Computed values

## monoclinic Sr₂Ca₂Sn₃PbTe₈ (space group C2/m)
DFT (PBEsol) results
energy of mixing from SrCaSn2Te4 and SrCaPb2Te4 in the P2/m structure: -1.152 meV/atom